r²SCAN predicts that vacancy-mediated vanadium diffusion in cubic Mo3Al in Pm-3n (substituting for Mo, as a complex with a vacant Mo site) (remark: not checked against measurements) has a solute-vacancy binding energy (positive if they attract) of -0.02 eV.